Calculated properties

r²SCAN-D4//ωB97X-D3(BJ) run on YCl₂(NiPr₂)(g) dissociating to YCl₂(g) and NiPr₂(g) (remark: not checked against measurements) finished: bond dissociation energy D_0 = 3.74 eV
ωB97M-V//ωB97X-D3(BJ) run on pyridine-ligated WOCl₄ losing atomic Cl in the gas phase to form WOCl₃(py), py: pyridine (remark: not checked against measurements) finished: bond dissociation energy D_0 = 2.29 eV
r²SCAN-D4//ωB97X-D3(BJ) run on gas-phase dissociation W(vtms)(CO)4 → W(CO)4 + SiMe3(vinyl), vtms: vinyltrimethylsilane (remark: not checked against measurements) finished: bond dissociation energy D_0 = 2.05 eV
CCSD(T)//ωB97X-D3(BJ) run on gas-phase dissociation LaCl2(OSiMe3) → LaCl(OSiMe3) + Cl (remark: not checked against measurements) finished: bond dissociation energy D_0 = 5.24 eV
B2GP-PLYP-D3(BJ)//ωB97X-D3(BJ) run on Mn(NH₂)(CO)₃(g) dissociating to Mn(NH₂)(CO)₂(g) and CO(g) (remark: not checked against measurements; a ground state's spin is unsure; spin-contaminated) finished: bond dissociation energy D_0 = 2.26 eV
r²SCAN-D4//ωB97X-D3(BJ) run on gas-phase dissociation PH(NEtMe)2 → P(NEtMe)2 + H (remark: not checked against measurements) finished: bond dissociation energy D_0 = 3.06 eV
PBE0-D3(BJ)//ωB97X-D3(BJ) run on gas-phase dissociation La(OH)(OEt)2 → La(OH)(OEt) + OEt (remark: not checked against measurements; a structure keeps a stray imaginary mode) finished: bond dissociation energy D_0 = 4.38 eV
CCSD(T)//ωB97X-D3(BJ) run on gas-phase dissociation YEt2(NH2) → YEt(NH2) + C2H5 (remark: not checked against measurements) finished: bond dissociation energy D_0 = 2.77 eV
PBE0-D3(BJ)//ωB97X-D3(BJ) run on the gas-phase dissociation Sn(hmds)(OH) → Sn(OH) + hmds, hmds: bis(trimethylsilyl)amido (remark: not checked against measurements) finished: bond dissociation energy D_0 = 3.42 eV
r²SCAN-D4//ωB97X-D3(BJ) run on W(PF₃)₄(g) dissociating to W(PF₃)₃(g) and PF₃(g) (remark: not checked against measurements) finished: bond dissociation energy D_0 = 1.91 eV
CCSD(T)//ωB97X-D3(BJ) run on gas-phase dissociation SiCl3(OiPr) → SiCl3 + OiPr (remark: not checked against measurements) finished: bond dissociation energy D_0 = 5.24 eV
CCSD(T)//ωB97X-D3(BJ) run on gas-phase dissociation Y(OH)(OEt)2 → Y(OEt)2 + OH (remark: not checked against measurements) finished: bond dissociation energy D_0 = 5.30 eV
CCSD(T)//ωB97X-D3(BJ) run on gas-phase dissociation SeCl(OSiMe3) → Se(OSiMe3) + Cl (remark: not checked against measurements) finished: bond dissociation energy D_0 = 2.62 eV
r²SCAN-D4//ωB97X-D3(BJ) run on MgH(NiPr₂)(g) dissociating to MgH(g) and NiPr₂(g) (remark: not checked against measurements) finished: bond dissociation energy D_0 = 2.83 eV
PBE0-D3(BJ)//ωB97X-D3(BJ) run on gas-phase dissociation LaH(NEtMe)2 → LaH(NEtMe) + NEtMe (remark: not checked against measurements) finished: bond dissociation energy D_0 = 3.40 eV
CCSD(T)//ωB97X-D3(BJ) run on gas-phase dissociation ZnH(OSiMe3) → Zn(OSiMe3) + H (remark: not checked against measurements) finished: bond dissociation energy D_0 = 3.50 eV